With r2SCAN, we obtain for YPaO4 [I41/amd] (remark: without LO-TO splitting) a maximum zone-center phonon frequency (no LO-TO splitting) of 664 cm⁻¹.
With r²SCAN+rVV10, we obtain for Nb2PdSe6 [C2/m] a net magnetic moment μ of 0.00 μB per atom.
With r²SCAN+U with 1 eV on Co, we obtain for the (100) face of CoTiSbO6 [Cmm2] (on: cation, u: Co 1) an energy of adsorption of H2O at a metal or metalloid ion site of -1.06 eV, an energy of adsorption of NH3 at a metal or metalloid ion site of -1.77 eV and a ΔΔE_ads(H2O − NH3) at a metal/metalloid ion site of 0.71 eV.
Calculations on NiMn7O16 [P2/m] with r2SCAN yield an atomic volume of 9.1 Å³ per atom.
Calculations on the (302) face of Zr3Pd4P3 [Pnma] with r2SCAN yield an electron work function of 4.57 eV.
With r²SCAN+rVV10, we obtain for Ba3AlO3NHF [Cmce] an E_f of -2.70 eV atom⁻¹.
Calculations on Zr3Si2 [P4/mbm] with LDA yield an E_f of -0.95 eV atom⁻¹. In the lab, it shows a formation enthalpy of -385 kJ/mol (298 K).
With r2SCAN, we obtain for CsRu3O6 [P21/m] (remark: the magnetic order is undecided) a net magnetic moment μ of 0.00 μB per atom.
With r2SCAN, we obtain for Th2HSe [P4/nmm] an atomic volume of 23.6 Å³ per atom.
With r²SCAN+U ΔSCF, scaled to measurement, we obtain for Na2Gd2HfSi3O12 [Ibca] (site: Gd1) an estimated lowest 4f→5d absorption energy of Ce³⁺ of 2.99 eV.
Calculations on CdSnP8O22 [P-1] with r2SCAN yield a density ρ of 3.11 g cm⁻³, an E_compound − E_competing phases of 15 meV per atom and a cohesive energy per atom of 5.05 eV atom⁻¹.
With r2SCAN, we obtain for the (001) face of CaO (calcium oxide) [Cmcm] a γ_surf of 0.79 J/m². As measured, CaO (Fm-3m) has a mean surface energy of 1.31 J/m² (heat of solution).
With HSE06, we obtain for Na15Sc7Ir8O30 [C2/m] a calculated min. direct gap of 3.56 eV, a calculated band-gap energy (incl. SOC) of 3.50 eV, a density ρ of 6.62 g cm⁻³ and an E_compound − E_competing phases of 6 meV per atom.
Calculations on orthorhombic barium indate with r2SCAN yield a rigidity modulus of 42 GPa and a Young's modulus of 111 GPa.
Calculations on Hf4Sb2Te3S8 [P3] with r²SCAN+rVV10 yield an E_f of -1.25 eV atom⁻¹.
Calculations on Heusler Co2TiGa with r2SCAN yield a largest atomic magnetic moment of 1.18 Bohr magnetons, a saturation magnetization of 0.00 T, an absolute value of the spin polarization at EF of 0.00 % and a FM stabilisation energy against the most favourable competing order of -43 meV per magnetic atom. As measured, it has a saturation moment per atom of 0.205 μB (L2_1).
With r2SCAN, we obtain for NiInSb [F-43m] a net magnetic moment μ of 0.00 μB per atom.
With DD-r²SCANH with spin-orbit coupling, we obtain for PbPa2O6 [Immm] a DD-r²SCANH Eg(min. direct) − Eg(fundamental) of 0.11 eV.
With r²SCAN+D4, we obtain for BiSbO2S [P21/m] a rigidity modulus of 16 GPa and a Young's modulus of 41 GPa.
With HSE06, we obtain for TlLaO3 [Pnma] a calculated Eg of 1.94 eV.
With r²SCAN+U, we obtain for NiTeO3 (nickel tellurite) [P6322] a bulk modulus K of 29 GPa.
Calculations on LiTa3O8 [P21/c] with HSE06 yield a calculated Eg of 5.26 eV.
With PBEsol, we obtain for Cs3Nb8O12 [I4mm] a density ρ of 6.40 g cm⁻³, an E_compound − E_competing phases of 125 meV per atom and a density of states at the Fermi level of 0.37 per eV per atom.
Calculations on CrSiTeO8 [P-1] with HSE06 yield a calculated min. direct gap of 4.02 eV and a calculated band-gap energy (incl. SOC) of 3.93 eV.
Calculations on SiO2 (silica) [I-42d] with HSE06 yield a calculated Eg of 7.42 eV. Experimentally, SiO2 (quartz, P3121) has a band gap of 9.0 eV (approximate).
With r2SCAN, we obtain for Cu7Se4 [P-3m1] an atomic volume of 18.0 Å³ per atom.
Calculations on ZnGa2SnN4 [Pmn21] with r²SCAN+rVV10 yield a net magnetic moment μ of 0.00 μB per atom.
With r2SCAN, we obtain for the neutral V_Co defect in fct CoPt (Co-rich growth conditions) a formation energy E_f of 1.28 eV.
Calculations on Ag8Cu7Al16RhS32 [P-42m] with r²SCANh yield an E_f of -0.93 eV atom⁻¹.
With r2SCAN, we obtain for Al3Mo8N16 [P2/m] a net magnetic moment μ of 0.00 μB per atom.
With r2SCAN, we obtain for the (131) face of Ti5TaC6 [C2/m] an electron work function of 4.17 eV.
With the study of adsorption in BEEF-vdW (on RPBE's structures), we obtain for the (001) surface of Cu11Au7Si2 [P1] a standard deviation of the hydrogen adsorption energy over the BEEF-vdW ensemble of 0.10 eV, a standard deviation of the oxygen adsorption energy over the BEEF-vdW ensemble of 0.19 eV and a spread of the difference between the H* and O* binding energies across the BEEF-vdW ensemble of 0.23 eV.